Computed values

| Formula | Space group | System | Functional | Remark | Surface energy γ [J m⁻²] |
|---|---|---|---|---|---|
| MoYN$_{3}$(110) | P2$_{1}$/m, monoclinic | 6.0 Å thick | DFT-PBEsol | - | 0.92 |
| CaMgCu2P2 | P-3m1 | (11-20) surface, 3.9 Å film | r2SCAN+D4 | - | 1.13 |
| Al$_{2}$Zn$_{3}$Cu$_{4}$(10-10) | P-3m1, trigonal | 14.3 Å thick | hybrid DFT (HSE06) | doubtful: it includes the strain energy of another functional's geometry | 1.32 |
| Y$_{8}$Ca(110) | I4/mmm, tetragonal | 22.6 Å thick | DFT (LDA) | doubtful: it includes the strain energy of another functional's geometry | 1.22 |
| Sn$_{4}$Au(110) | I4$_{1}$/a, tetragonal | 8.8 Å thick | MACE-MPA-0 (machine-learned potential) | - | 0.36 |
| VNb$_{4}$C$_{5}$(110) | C2/m, monoclinic | 8.8 Å thick | DFT (r2SCAN) | - | 3.19 |
| Hf2CSb | R-3m | (11-20) surface, 6.8 Å film | DFT (r2SCAN) | - | 1.73 |
| ordered Ba$_{0.5}$Sr$_{1.5}$Zn(110) | P4mm, tetragonal | 8.3 Å thick | HISS | doubtful: it includes the strain energy of another functional's geometry | 0.43 |
| AlB2-type tantalum diboride(10-11) | - | 4.1 Å thick | DFT (r2SCAN) | - | 1.92 |
| CdGeTeO$_{6}$(11-20) | P312, trigonal | 7.6 Å thick | r2SCAN+rVV10 | - | 1.69 |
| Bi$_{2}$Sn$_{2}$Ca(10-11) | R-3m, rhombohedral | 11.6 Å thick | hybrid DFT (HSE06) | doubtful: it includes the strain energy of another functional's geometry | 0.72 |
| Cd4SnS4Se | R3m | (11-20) surface, 5.8 Å film | DFT (LDA) | doubtful: it includes the strain energy of another functional's geometry | 0.87 |